Computed values

Crystal	Case	Theory	Remark	Desorption energy of the etch product [eV]
SnF4 surface with (001) orientation	reaction Sn(CO)* + 4 F* → Sn vacancy + SnF4(CO)(g) at a top Sn atom (originally bonded to 6 F), 1.65 nm² cell	r2SCAN+rVV10	not checked against measurements; a state may be metastable	3.96
LaCl3 surface with (10-10) orientation	reaction La(HCOO)* + 2 Cl* → La vacancy + LaCl2(HCOO)(g) at a top La atom (originally bonded to 8 Cl), 1.96 nm² cell	RPBE//r2SCAN+rVV10	not checked against measurements	2.25
fluorinated monoclinic HfO2(-111), with 18.3 F per nm²	reaction Hf(dmae)* + 3 F* → Hf vacancy + HfF3(dmae)(g) (dmae = 2-dimethylaminoethoxide) at a top Hf atom (originally bonded to 6 F; already out on the surface, 6.3 Å from its lattice site), in a rebuilt form of the surface, 1.31 nm² cell	RPBE//r2SCAN+rVV10	not checked against measurements; the surface has many rebuilt forms, and lower ones may exist; the surface is metastable, as it has a lower form	-0.30
fluorinated bixbyite Y2O3(111) with 3.1 F/nm²	reaction Y(PMe3)* + 3 F* → Y vacancy + YF3(PMe3)(g) at a top Y atom (originally bonded to 3 O and 3 F), 1.94 nm² cell	HSE06-D3(BJ)//r2SCAN+rVV10	not checked against measurements; a state may be metastable	8.19
fluorinated β-Ga2O3(010), with 11.6 F per nm²	reaction Ga(CF3COO)* + 2 F* → Ga vacancy + GaF2(CF3COO)(g) at a top Ga atom (originally bonded to 3 F and 2 O), 1.37 nm² cell	rev-vdW-DF2//r2SCAN+rVV10	not checked against measurements; the surface is metastable, as it has a lower form	4.54
sixfold-coordinated site on GaF3(01-12)	reaction Ga(HCOO)3* → Ga vacancy + Ga(HCOO)3(g) at a top Ga atom (originally bonded to 6 F), 2.01 nm² cell	HSE06-D3(BJ)//r2SCAN+rVV10	not checked against measurements; a state may be metastable	4.80
CuBr surface with (110) orientation	reaction Cu(py)* + Br* → Cu vacancy + CuBr(py)(g) (py = pyridine) at a top Cu atom (originally bonded to 3 Br), 1.78 nm² cell	rev-vdW-DF2//r2SCAN+rVV10	not checked against measurements; the whole slab distorted, so it may not be the real surface	1.47
CoCl2(10-14) with a single CoCl2 unit added	reaction Co(N2H4)2* + 2 Cl* → CoCl2(N2H4)2(g) at the added Co atom (originally bonded to 4 Cl), 1.49 nm² cell	ωB97M-V//r2SCAN+rVV10	not checked against measurements; another spin state is close in energy	2.65
MgF2 surface with (110) orientation	reaction Mg(NH2)2* → Mg vacancy + Mg(NH2)2(g) at a top Mg atom (originally bonded to 5 F), 1.58 nm² cell	r2SCAN+rVV10	not checked against measurements; a state may be metastable	5.22
Cl-terminated m-HfO2(-111) (9.2 Cl nm⁻²)	reaction Hf(CF3COO)4* → Hf vacancy + Hf(CF3COO)4(g) at a top Hf atom (originally bonded to 4 O and 3 Cl), 1.31 nm² cell	RPBE//r2SCAN+rVV10	not checked against measurements; includes the strain of a crowded layer; may include a rearrangement of the surface	-0.94
amorphous-phase HfOF2	reaction Hf(py)* + 4 F* → Hf vacancy + HfF4(py)(g) (py = pyridine) at a top Hf atom (originally bonded to 6 F), 1.39 nm² cell	r2SCAN+rVV10	not checked against measurements; a state may be metastable; one site of one small amorphous model	3.14
fluorinated rutile SnO2(110), with 9.3 F per nm²	reaction Sn(NMe3)* + 4 F* → Sn vacancy + SnF4(NMe3)(g) at a top Sn atom (originally bonded to 5 O and 1 F), 1.29 nm² cell	rev-vdW-DF2//r2SCAN+rVV10	not checked against measurements; a state may be metastable; sensitive to the slab's thickness	3.54
CuCl2 surface with (001) orientation	reaction Cu(NMe2)2* → Cu vacancy + Cu(NMe2)2(g) at a top Cu atom (originally bonded to 4 Cl), 1.67 nm² cell	rev-vdW-DF2//r2SCAN+rVV10	not checked against measurements; a lower magnetic state may exist; a state may be metastable; another spin state is close in energy; its electronic state is in doubt	2.31
ZnF2 surface with (101) orientation	reaction Zn(CH3)2* → Zn vacancy + Zn(CH3)2(g) at a top Zn atom (originally bonded to 5 F), 1.32 nm² cell	HSE06-D3(BJ)//r2SCAN+rVV10	not checked against measurements; a state may be metastable	1.14
CdF2(111)	reaction Cd(Me2amd)* + F* → Cd vacancy + CdF(Me2amd)(g) (Me2amd = N,N'-dimethylacetamidinate) at a top Cd atom (originally bonded to 7 F), 1.50 nm² cell	ωB97M-V//r2SCAN+rVV10	not checked against measurements; a state may be metastable	4.38
fluorinated alpha-Al2O3(0001), 10.2 F/nm²	reaction Al(acnac)2* + F* → Al vacancy + AlF(acnac)2(g) (acnac = 4-iminopent-2-en-2-olate) at a top Al atom (originally bonded to 3 F and 3 O), in a rebuilt form of the surface, 1.37 nm² cell	ωB97M-V//r2SCAN+rVV10	not checked against measurements; the surface has many rebuilt forms, and lower ones may exist	6.34
HfF4 surface with (-111) orientation	reaction Hf(OCH3)* + 3 F* → Hf vacancy + HfF3(OCH3)(g) at a top Hf atom (originally bonded to 6 F), 1.78 nm² cell	HSE06-D3(BJ)//r2SCAN+rVV10	not checked against measurements	3.12
amorphous-phase ZrF4	reaction Zr(acac)4* → Zr vacancy + Zr(acac)4(g) at a top Zr atom (originally bonded to 6 F), 1.39 nm² cell	RPBE//r2SCAN+rVV10	not checked against measurements; a state may be metastable; crowded by its periodic images; one site of one small amorphous model	-1.56
α-AlF3(01-12) with an added AlF3 monomer	reaction Al(N2H4)* + 3 F* → AlF3(N2H4)(g) at the added Al atom (originally bonded to 5 F), 1.92 nm² cell	RPBE//r2SCAN+rVV10	not checked against measurements; a state may be metastable	1.51
fluorinated bixbyite In2O3(111) with 3.4 F/nm²	reaction In(dmae)3* → In vacancy + In(dmae)3(g) (dmae = 2-dimethylaminoethoxide) at a top In atom (originally bonded to 3 O and 3 F), 1.78 nm² cell	HSE06-D3(BJ)//r2SCAN+rVV10	not checked against measurements; a state may be metastable; crowded by its periodic images	6.34
β-ZrF4(-111) surface	reaction Zr(Me2amd)2* + 2 F* → Zr vacancy + ZrF2(Me2amd)2(g) (Me2amd = N,N'-dimethylacetamidinate) at a top Zr atom (originally bonded to 6 F), 1.80 nm² cell	RPBE//r2SCAN+rVV10	not checked against measurements	-0.73
ScF3(100) at its sixfold site	reaction Sc(NH3)* + 3 F* → Sc vacancy + ScF3(NH3)(g) at a top Sc atom (originally bonded to 6 F), 1.62 nm² cell	ωB97M-V//r2SCAN+rVV10	not checked against measurements; a state may be metastable; includes a rearrangement of the surface; the vacancy's form may be peculiar to r2SCAN+rVV10	4.43
CaF2 surface with (111) orientation	reaction Ca(py)* + 2 F* → Ca vacancy + CaF2(py)(g) (py = pyridine) at a top Ca atom (originally bonded to 7 F), 1.52 nm² cell	RPBE//r2SCAN+rVV10	not checked against measurements	4.01
CuCl surface with (110) orientation	reaction Cu(THF)* + Cl* → Cu vacancy + CuCl(THF)(g) at a top Cu atom (originally bonded to 3 Cl), 1.60 nm² cell	r2SCAN+rVV10	not checked against measurements; the whole slab distorted, so it may not be the real surface	2.23